According to r2SCAN+rVV10, a surface Cu atom (bonded to 9 Cu, and to C of the adsorbate; level with the adsorbate-free surface's top heavy atom; one of 3 alike) beside reacted (3-dimethylaminopropyl)dimethylindium (split into C6H15InN (on Cu) and CH3 (on Cu)) on clean (111) surface of copper (coverage 1.14 per nm²) (remark: other products may be lower) has a shortest Cu–Cu bond length of 2.51 Å, a longest Cu–Cu bond of 2.55 Å and an interatomic distance of the Cu-C bond (substrate to adsorbate) of 2.22 Å.